First-principles data

crystal  case  functional  remark  core-level C 1s binding energy (from the vacuum level of the adsorbate-free surface, calibrated to one measured line) [eV]
OH-terminated α-cristobalite SiO₂(101) bearing 4.9 single Si–OH groups per square nanometer  C atom (in C8H8O2Ru; bonded to 2 H and 2 C; one of 2 alike) of the adsorbed product of the step Ru(chd)(CO)3 → Ru(chd)(CO)2* + CO (chd = 1,3-cyclohexadiene), 0.61 nm⁻² coverage  r²SCAN ΔSCF on r²SCAN+rVV10 geometries  its lab check passed, but had no case like this; the product may have lower forms  290.04